Calculated properties

* In-substituted wurtzite ZnO (cation-site fraction 4.17%) with compensating cation vacancies (cation-site fraction 2.08%), stress-free, one quasi-random Zn45In2O48 cell, lowest unconstrained path found for polarization reversal in 48 formula units: HSE06 on r2SCAN+rVV10 geometries computed energy gap (at the transition state) 2.38 eV